Simulation summary

Q: What does DFT-r2SCAN give for V6Ta7 (R-3m)?
A: The magnetic moment is 0.00 μB/atom.

Task: estimate the DFT-r2SCAN result for CuNbHf (P4/nmm).
Answer: atomic volume 17.1 A^3/atom

Task: estimate the G0W0 from r2SCAN (with r2SCAN's spin-orbit coupling added) result for Sc2YN3 (P-3m1).
Answer: calculated lowest direct G₀W₀ quasiparticle gap including SOC 1.86 eV and calculated G₀W₀+SOC gap difference E_g(direct) − E_g(fundamental) 0.81 eV

Task: estimate the r2SCAN+rVV10 result for Zr6CuO (P-1).
Answer: B_0 117 GPa

Q: What does DFT-r2SCAN give for Bi2YO4Br (P4/mmm)?
A: The electron Fröhlich coupling constant α is 1.41, the E_b of the large electron polaron is 62.7 meV, the Fröhlich polaron mass for electrons is 0.344 m_0, the Fröhlich α_h is 2.77, the large hole polaron binding energy is 128.0 meV and the optical dielectric constant entering the Fröhlich polaron model is 5.35.

Task: estimate the DFT-HSE06 result for CeSrN2 (R-3m).
Answer: calculated minimum direct band gap 2.12 eV and calculated band-gap energy (incl. SOC) 2.04 eV

Task: estimate the r2SCAN, averaged at 300 K, over all directions result for GaBe2CuS4 (I-42m).
Answer: avg. m_h* 0.99 m_0

Task: estimate the DFT-r2SCAN result for WC-type ZrSe.
Answer: calculated VBM–CBM gap 0.00 eV

Task: estimate the DFT-r2SCAN result for the (010) facet of CuRhZr (Cmcm).
Answer: surface energy per unit area 1.73 J m⁻²

Task: estimate the r2SCAN+rVV10 result for HgCdTeS (Pmc21).
Answer: crystallographic density D_x 6.60 g cm⁻³, decomposition energy (negative if stable) 86 meV atom⁻¹ and E_coh 2.28 eV/atom

Task: estimate the r2SCAN+rVV10 result for terbium monobromide (R-3m).
Answer: elongation of the equilibrium crystal shape 1, Wulff shape flatness 4.6, area fraction of the dominant facet family in the Wulff shape 71 %, mean surface energy of the equilibrium morphology 0.27 J m⁻², formation energy of a 5 nm nanoparticle -1.367 eV/atom and ECS sphericity 0.64

Q: What does DFT-r2SCAN give for Ti8RhAl15O40 (Cm)?
A: The crystallographic density D_x is 3.88 g cm⁻³, the decomposition energy (negative if stable) is 37 meV atom⁻¹ and the E_coh is 6.47 eV/atom.

Q: What does DFT-r2SCAN give for Re3Ti (P4/mmm)?
A: The shear elastic modulus is 158 GPa and the Young's modulus is 405 GPa.

Q: What does DFT-r2SCAN give for the (010) facet of Sc4PSe3 (Cmmm)?
A: The surface energy per unit area is 0.62 J m⁻².

Task: estimate the DFT-r2SCAN result for Ag2Pd3 (R-3m).
Answer: calculated VBM–CBM gap 0.00 eV

Task: estimate the DFT-r2SCAN result for the (411) facet of cubic pyrochlore bismuth pyrotitanate (remark: perhaps lowered by a distortion).
Answer: surface energy per unit area 0.99 J m⁻²

Task: estimate the DFT-r2SCAN result for V7In8MnO32 (Fmm2).
Answer: atomic volume 13.5 A^3/atom

Task: estimate the r2SCAN+rVV10, against HSE06's band edges result for Li on Mg's site in MgCd3Te4 (P-43m).
Answer: acceptor ionization energy 0.16 eV, ionization energy of the deepest defect level, measured from the nearer band edge 0.16 eV, defect emission peak energy 1.49 eV and classical carrier capture barrier ΔE_b 1.60 eV

Task: estimate the DFT-r2SCAN result for SrFeTeO6 (C2).
Answer: B_0 101 GPa

Task: estimate the DFT-r2SCAN result for Pd40HfMg8Sb7 (I4/mmm).
Answer: B_0 140 GPa

Q: What does DFT-r2SCAN give for the (111) facet of Tl3Dy (Pm-3m)?
A: The WF is 3.80 eV.

Task: estimate the DFT-HSE06 result for Ba24Pt3Ti20O72C (P3m1).
Answer: calculated VBM–CBM gap 3.60 eV

Q: What does rev-vdW-DF2 give for InYSe3 (R3m)?
A: The magnetic moment is 0.00 μB/atom.

Task: estimate the DFT-HSE06 result for orthorhombic beryllium silicon nitride (Pna21).
Answer: formation energy per atom -1.31 eV/atom

Q: What does DFT-r2SCAN give for the (010) facet of Hg2AgBS4 (Pmn21)?
A: The surface energy per unit area is 0.23 J m⁻².

Task: estimate the DFT-r2SCAN result for SrSi7As10 (P1).
Answer: crystallographic density D_x 4.14 g cm⁻³, decomposition energy (negative if stable) 34 meV atom⁻¹ and E_coh 3.73 eV/atom

Q: What does DFT-r2SCAN give for the (111) facet of PdCaBa4Si8B4O28 (Fmm2) (remark: perhaps lowered by a distortion)?
A: The surface energy per unit area is 1.25 J m⁻².

Task: estimate the r2SCAN+rVV10 result for CdY3O (Pm-3m).
Answer: shear elastic modulus 62 GPa and Young's modulus 150 GPa

Q: What does DFT-PBEsol give for Co2BiO6 (P-31m)?
A: The shear elastic modulus is 77 GPa and the Young's modulus is 194 GPa.

Q: What does DFT-r2SCAN give for the (31-1) facet of GaMgAgSe3 (Cm)?
A: The surface energy per unit area is 0.42 J m⁻².

Q: What does HSE06, as a correction to r2SCAN+rVV10 give for the (01-12) facet of cadmium carbodiimide (R-3m) (atoms: as cut)?
A: The ionisation potential at the HSE06 level is 5.56 eV and the E_vac − E_C (HSE06) is 1.88 eV.

Q: What does r2SCAN+rVV10 give for Sn2Na2Se3 (I213)?
A: The B_0 is 20 GPa.